Calculated properties

DFT-LDA predicts that CoRuPt2Ni4Si8 (Cm, #8) (remark: doubtful: it includes the strain energy of another functional's geometry) has a mixing enthalpy with respect to Pm CoPtNi2Si4 and Pm RuPtNi2Si4 of 12.23 meV/atom.